{"compound": "4H-SiC", "system": "Al_Si-N_C, 4H polytype, charge 0, on the Si site with 4 C at 1.88 to 1.89 Å and the C site with 4 Si at 1.88 to 1.90 Å, atom: Al with 3 C at 1.96 to 1.97 Å and 1 N at 2.00 Å, part of the defect", "method": "r²SCAN", "net Bader charge on Al in the ground state [e]": 2.31}
{"compound": "bare AlN(10-10)", "system": "surface Al atom (bonded to 4 N; 0.1 Å above the adsorbate-free surface's top heavy atom) beside reacted F2 (split into 2 × F (on Al)), coverage 1.08 per nm²", "method": "r2SCAN on r2SCAN+rVV10 geometries", "remark": "other products may be lower", "Al Bader charge (ground state) [e]": 2.38, "final-state partial charge on Al from Bader analysis, including the charge of the core hole [e]": 2.63}